Simulation summary

We ran rev-vdW-DF2 on Ni₂SiGe [Pmc2₁] (remark: doubtful: it includes the strain energy of another functional's geometry) and found that its formation enthalpy is -0.39 eV/atom. We ran MACE-MPA-0 (machine-learned potential) on an atomically thin sheet of Sn₂Ge₂TeSe₇ and found that its formation enthalpy is -0.19 eV/atom. We ran PBEsol on HfSiO₄ [Cmmm] (remark: doubtful: it includes the strain energy of another functional's geometry) and found that its formation enthalpy is -3.04 eV/atom. In the lab, HfSiO4 (hafnon (zircon structure), I41/amd) shows a formation enthalpy of -2050.6 kJ/mol, or -3.5422 eV/atom (298 K, drop solution calorimetry). We ran PBE+D3 on alpha-Ga₂O₃ (remark: doubtful: it includes the strain energy of another functional's geometry) and found that its formation enthalpy is -1.85 eV/atom. Experiment gives Ga2O3 (C2/m) a formation enthalpy of -256 kcal/mol. When BaTiTe₃ [P6₃/mmc] is calculated with LAK (remark: doubtful: it includes the strain energy of another functional's geometry), the formation enthalpy is -1.10 eV/atom. When HfScW₂VMo [Cm] is calculated with AM05 (remark: doubtful: it includes the strain energy of another functional's geometry), the formation enthalpy is -0.01 eV/atom. When 2H-CuAlO₂ [P6₃/mmc] is calculated with SevenNet-l3i5 (machine-learned potential), the formation enthalpy is -2.08 eV/atom. We ran PBEsol on AgGaO₂ [P3m1] and found that its formation enthalpy is -0.99 eV/atom. When Te₃Se₅ [Pm-3m] is calculated with LAK, the formation enthalpy is 0.34 eV/atom. When HfGeSn₄N₈ [Pm] is calculated with PBEsol, the formation enthalpy is -0.13 eV/atom. When Ga₂Al₃As₄Sb [R3m] is calculated with optB88-vdW (remark: doubtful: it includes the strain energy of another functional's geometry), the formation enthalpy is -0.43 eV/atom. When RbKSn₈P₆O₂₄ [R3] is calculated with PBEsol, the formation enthalpy is -1.92 eV/atom. We ran PBE on Ca₂TiNbO₆ [P4/mmm] and found that its formation enthalpy is -2.95 eV/atom. When an atomically thin sheet of InGaSSe [R3m] (1L) is calculated with LDA (remark: doubtful: it includes the strain energy of another functional's geometry), the formation enthalpy is -0.54 eV/atom. We ran r²SCAN+D3(BJ) on Bi3SbS2TeSe3 [Cm] and found that its formation enthalpy is -0.39 eV/atom. When RbAuI3 [C2/m] is calculated with PW91 (remark: doubtful: it includes the strain energy of another functional's geometry), the formation enthalpy is -0.81 eV/atom.